Calculated properties

| Compound | Space group | Case | Functional | Remark | Result |
|---|---|---|---|---|---|
| interstitial O in amorphous InGaZnO4 (cooling rate of 3 × 10¹² K/s) | - | - | HSE06 (relaxed in HSE06) | a learned potential made the glass; not checked against measurements, and a related check on crystals missed | standard deviation over sites of the effective correlation energy U 0.38 eV |
| scandium–nickel neutral-atom pair in isolation | - | energies in the center-of-mass system, collision at zero impact parameter, lowest state found | scalar-relativistic PBE0 | not checked against measurements | distance of closest approach (at 1 eV) 1.550 Å; distance of closest approach (at 3 eV) 1.463 Å; distance of closest approach (at 10 eV) 1.310 Å; distance of closest approach (at 30 eV) 1.128 Å; distance of closest approach (at 100 eV) 0.900 Å; distance of closest approach (at 300 eV) 0.697 Å |
| Ga-Zn-O in the amorphous phase (Ga:Zn at. ratio 1:5) | - | O atom (bonded to 1 Ga and 3 Zn; 2.81 Å from the defect) at an O vacancy holding one H (charge +1; as H on metal; the missing O was bonded to 1 Ga and 3 Zn; nearest metals Zn at 1.5 Å, Zn at 2.1 Å, Zn at 2.1 Å, Ga at 2.4 Å and Zn at 3.4 Å) | r2SCAN | not checked against measurements; a learned potential made the glass; without the cell's charged background, about 0.2 eV higher per unit of positive charge; with the core hole its sign may differ | initial-state O 1s binding-energy shift (relative to its element's mean in the defect-free film) -0.05 eV; initial-state O 1s binding-energy shift (relative to the same atom without the defect) 0.19 eV |
| the reaction MoO(NH)Cl* → MoONCl* + H* on Mo/N-terminated β-Mo2N(001) | - | - | harmonic transition-state theory on RPBE//rev-vdW-DF2 | - | log10 of the forward rate constant in s⁻¹ (200 °C) 4.3; log10 of the forward rate constant in s⁻¹ (300 °C) 5.9; log10 of the forward rate constant in s⁻¹ (400 °C) 7.0; log10 of the backward rate constant in s⁻¹ (300 °C, per site at unit coverages) 2.0 |
| Al2O3(0001) (α phase, clean surface) | - | F atom (bonded to W; one of 4 alike) of intact adsorbed WF6, adsorbed at a surface density of 0.73 × 10¹⁴ per cm² | PBEsol ΔSCF on r²SCAN+rVV10 geometries | its lab check passed, but had no case like this; partly dissociated, with a bond stretched by over 18%; at best metastable, as a reacted form is lower; a bond of the surface opens; less sure, as electrons probably drifted into a level that the hole pulls down | core-level F 1s binding energy (from the vacuum level of the adsorbate-free surface, calibrated to one measured line) 690.60 eV |
| α-cristobalite SiO2(101) with 4.9 single silanols per nm² | - | reaction O-SiMe2(NMe2)* + N2H4 → O-SiMe2(NHNH2)* + HNMe2 (co-reactant's ligand exchange; following O-H* + SiMe2(NMe2)2 → O-SiMe2(NMe2)* + HNMe2; the grafted Si is bonded to one O of the surface), 1.63 nm² cell | transition-state theory on r²SCAN+rVV10 | this method missed its lab check on barriers; a higher saddle may lie on the way | log10 of the rate constant of crossing the barrier in s⁻¹ (from the adsorbed state, 100 °C) -3.9; log10 of the rate constant of crossing the barrier in s⁻¹ (from the adsorbed state, 200 °C) -0.5; log10 of the rate constant of crossing the barrier in s⁻¹ (from the adsorbed state, 300 °C) 1.7; log10 of the rate constant of crossing the barrier in s⁻¹ (from the adsorbed state, 400 °C) 3.3 |
| cyclo[CCHCHCHCH]* + * → cyclo[CCCHCHCH]* + H* on RhAl(110) (Al/Rh-terminated) | - | - | r²SCAN+rVV10//rev-vdW-DF2 | the same calculation in rev-vdW-DF2 missed its lab check | activation barrier from the adsorbed reactant 0.52 eV |
| interfacial O vacancy in the SiO2/Si(001) model 2 | - | 1.4 Å into the Si from interface 1, total charge 0, reaction: Si-Si + H2 → Si-H + H-Si | HSE06 | one path at one site in one model; may include a change elsewhere in the stack; not checked against measurements | reverse barrier 1.90 eV |
| zinc-blende SiGe | F-43m | B on Ge's site next to interstitial H, an ordered alloy, charge 0, atom: Si with 1 H at 1.62 Å, 3 Ge at 2.39 Å and 1 B at 2.97 Å, 1.6 Å from the defect | r²SCAN ΔSCF | such values missed their lab check; one k-point can split like atoms by about 0.3 eV; the frozen core may make Si's shifts 10 to 20% too large | initial-state part of the Si 2p shift (relative to the perfect crystal) 0.65 eV |
| SiF3N(CH3)2* → SiF2N(CH3)2* + F* on the Si-terminated NiSi2(111) surface | - | - | rev-vdW-DF2 | DFT didn't follow the whole path | Si-F distance in the transition state (breaking bond) 1.62 Å; magnitude of the transition state's imaginary frequency (rigid slab) 100 cm-1; net Bader charge on the adsorbate in the transition state -0.35 e; zero-point correction to the forward barrier 0.00 eV |
| a-Si3N4 with 4.3 NH2/nm² and 4.3 NH/nm² | - | reaction [C2H4S2]H* + MoO2Cl2 → [C2H4S2]MoO2Cl* + HCl at a full inhibitor layer of 1,2-ethanedithiol (bound by ethanedithiol + NH2* → C2H5S2* + NH3; 3.4 per nm²), surface cell area 1.16 nm², p = 10 Pa | transition-state theory on r²SCAN+rVV10 | not checked against measurements; its edge-sharing tetrahedra may be unusually reactive; one patch of a glass that a learned potential made; the reference layer relaxed to a lower form; the slab has a lower form; with estimated vibrations | Arrhenius activation energy of the reaction from the adsorbed state (400 °C) 0.89 eV; log10 of the prefactor of the reaction from the adsorbed state in s⁻¹ (400 °C) 13.2; log10 of the rate constant of the reaction from the adsorbed state in s⁻¹ (400 °C) 6.6; log10 of the reverse rate constant in s⁻¹ (400 °C) 8.5; log10 of the reaction probability per collision (400 °C) -6.5 |
| Ba2Pd5Ge4 | Cmce | DFT-r2SCAN optimised structure, c_0 < a_0 < b_0 | LAK + Boltzmann transport with a constant mean free path | the same calculation in r2SCAN missed its lab check; so anisotropic that a polycrystal's value can lie far from the mean | apparent carrier density from the size of the mean Hall coefficient at 295 K 3.01 ×10²² cm⁻³; Hall mobility at 295 K per nm of mean free path 0.729 cm²/(V s) |
| InGaZnO4:Ta (R3m) at a doping concentration of 7.7×10²⁰ cm⁻³ (6.25% of Ga replaced) | - | ordered uncharged dopants in a crystal with separate gallium and zinc layers, r2SCAN-optimized lattice of the undoped material, spin-orbit effects ignored | LAK on r²SCAN geometries | not checked against measurements | Fermi level above the conduction band edge (undoped host with as many electrons in jellium) 1.390 eV |
| yttrium-doped Hf0.5Zr0.5O2, monoclinic P21/c polymorph, 18.8% cation-site substitution, 4.69% of O sites vacant as compensation | - | relaxed lattice parameters and positions (zero stress), one Hf13Zr13Y6O61 SQS, no configurational averaging | HSE06 | not checked against measurements | calculated band gap (counting any defect levels) 5.27 eV |
| Σ31 (651)[-111] symmetric tilt grain boundary in bcc Ta | - | - | PBEsol | the same calculation in r2SCAN missed its lab check; may depend on the cell's size | grain boundary energy 1.108 J/m² |
| shorted BaTiO3-based FeCAP (P4mm phase, (001) orientation) with Al(001) electrodes | - | 17 cation planes thick, ending in BaO, fcc Al strained to fit the film, abrupt single-domain model | PBEsol on r²SCAN+rVV10 geometries | not checked against measurements; an electrode reconstructed; sensitive to spin; carriers spilled into the film in r2SCAN+rVV10, so barriers and fields reflect a pinned band edge, not the interface; rough, as the potential in the film isn't linear | out-of-plane electric field in the film (negative if it opposes the polarization) 0.0 MV/cm |
| 2H-MoS2 | P63/mmc | Rh on Mo's site | r²SCAN+rVV10 | this charge state isn't settled | distance from the Rh atom to its nearest neighbour, S (charge +1) 2.33 Å; displacement of the Rh atom from the lattice site (charge +1) 0.26 Å |
| fluorinated (-111)-oriented slab of monoclinic HfO2 with 18.3 × 10¹⁴ fluorine atoms per cm² | - | reaction Hf* + 4 F* + Al(CH3)3(g) → Hf vacancy + HfF3(CH3)(g) + AlF(CH3)2(g) at a top Hf atom (originally bonded to already come out onto the surface, 6.3 Å from its site, and has 6 F), reconstructed surface, 1.31 nm² cell | r²SCAN+rVV10 | this method missed its lab check on which materials etch; the surface has many rebuilt forms, and lower ones may exist; the surface is metastable, as it has a lower form | overall reaction energy per atom removed 2.96 eV |
| Ge–O bond cleavage in GeCl2(OH)-OGeH3 (a cluster model of GeO2) by F⁻ in aqueous solution | - | explicit solvation by 3 further H2O, 1 mol dm⁻³ etchant, by an associative mechanism | PBE0-D3(BJ)/SMD//B3LYP-D4 | this method missed its lab check; the change with temperature is unreliable | log10 of the Eyring rate per bond in s⁻¹ (80 °C, 1 mol/L of etchant) 5.5 |
| reaction cyclo[CH2CHCHCHCHCH]* → C6H6* + H* on Al-terminated RuAl(100) | - | - | optB88-vdW//rev-vdW-DF2 | the same calculation in rev-vdW-DF2 missed its lab check | activation barrier from the adsorbed reactant 0.94 eV |
| twin boundary on the (201) plane of β-Ga2O3 | - | - | HSE06 | not checked against measurements; may depend on the cell's size | grain boundary energy 0.961 J/m² |
| vacancy of Zr in free-standing monolayer ZrNCl (β) | - | - | dielectric-dependent range-separated hybrid r²SCAN | such values missed their lab check | transition level above valence band (0/-1) 2.28 eV; transition level below conduction band (0/-1) 1.61 eV; transition level relative to the vacuum level (0/-1) -5.69 eV; transition level above valence band (-1/-2) 3.01 eV; transition level below conduction band (-1/-2) 0.87 eV; transition level relative to the vacuum level (-1/-2) -4.96 eV |
| Ru(PF3)5* → Ru(PF3)4* + PF3* on Ru(0001) precovered with 3.8 N atoms/nm² | - | slab area 1.59 × 10⁻¹⁴ cm² per cell | r²SCAN+rVV10//rev-vdW-DF2 | the same calculation in rev-vdW-DF2 missed its lab check on clean surfaces' barriers; the barrier may be too high, as the path starts above the reactants' lowest state; further bonds break past the saddle | activation barrier from the adsorbed reactant 0.95 eV; energy of the transition state relative to the gas-phase reactant 0.02 eV |
| gas-phase dissociative ionization e⁻ + GeMe2(CF3) → GeMe(CF3) + CH3⁺ + 2 e⁻ | - | - | PBE0-D3(BJ)//ωB97X-D3(BJ) | not checked against measurements | thermochemical threshold energy at 0 K 12.11 eV |